| Formula | Symmetry | Theory | Magnetic moment [Bohr magnetons per atom] |
|---|---|---|---|
| Mn<sub>2</sub>FeNiBe<sub>4</sub> | P4/mmm, tetragonal | r2SCAN meta-GGA | 0.96 |